r2SCAN+SOC predicts that monoclinic Sc2Zn3Al (No. 8) has a volume per atom of 17 Å^3/atom.

PBEsol predicts that monoclinic Cd2ZnSeTe2 (No. 8) has a ΔHf of -0.4 eV per atom.